Computed values

InSbTeSe2, sheet by DFT-HSE06 (remark: doubtful) => electron affinity χ 4.32 eV
BaZnF4 (Cmc21), (110) surface, 4.0 Å film by PBE0@PBE => electron affinity χ 1.17 eV
Cd2HgS2Te (P3m1), (11-20) surface, 4.3 Å film by SCAN => electron affinity χ 3.88 eV
monoclinic KO3Cl (P21/m), (010) surface, 16.8 Å film by DFT-r2SCAN => electron affinity χ 1.25 eV
Hf$_3$SSe$_5$ (R3), sheet, 1 layer by rev-vdW-DF2 => electron affinity χ 5.17 eV
WSiO4 (I41md), (110) surface, 4.3 Å film by DFT-r2SCAN => electron affinity χ 5.08 eV
stishovite (silicon dioxide), (0 0 1) surface, 6.7 Å film by revPBE => electron affinity χ 4.40 eV [experiment: SiO2 (amorphous): electron affinity = 0.9 eV (298 K)]
ferroelectric orthorhombic hafnia(1 0 0) surface, 5.2 Å film by DFT-PBEsol => electron affinity χ 3.28 eV [experiment: HfO2 (phase not stated): electron affinity = 2.7 eV]